tetragonal ZrNi2Si2 in No. 139, Mg_Ni, 1/10 substitution by SOGGA -> density of states N(E) averaged over approximately E_F ± 0.4 eV 0.495 states/eV per atom
tetragonal Sc2SnO2 in No. 139 by HSE06 -> computed E_g 0.00 eV
Sc2SnN in P63/mmc by PBEsol -> density of states N(E) averaged over approximately E_F ± 0.2 eV 0.306 states/eV per atom, G_VRH 80.29 GPa, Hill-averaged Young's modulus 196.1 GPa, elastic constant C11 231.0 GPa, elastic constant C12 68.75 GPa, elastic constant C13 56.53 GPa
(001) orthorhombic PdNi2B surface in No. 63, thickness t = 13.3 Å by HSE03 (remark: doubtful: it includes the strain energy of another functional's geometry) -> surface energy 1.91 J m-2
tetragonal Ba6ZrO8 in No. 139, La_Ba, 1/12 substitution by r2SCAN -> a-axis lattice constant 7.589 Å, unit-cell edge length c 10.72 Å, ⟨d_NN⟩ (dopant site, 6-fold coordination) 2.504 Å, lattice volume change on a per-atom basis -1.253 %
LiSr3TaO6 in R-3c, neutral Ta-on-Li antisite, 44-atom cell, from the pure elements by HSE06 (remark: doubtful: it includes the strain energy of another functional's geometry) -> ΔE_f 4.04 eV
hexagonal Mg6CoSn2 in No. 189, Sn_Mg^0 (8-fold site), 27-atom supercell by PBEsol -> displacement d_max of the most displaced host atom 0.062 Å
hexagonal NbNi2 in No. 194, Nb_Ni^0 (site 1 of 2), 36-atom supercell, Ni-rich conditions by HSE06 (remark: doubtful: it includes the strain energy of another functional's geometry) -> ΔE_f -0.39 eV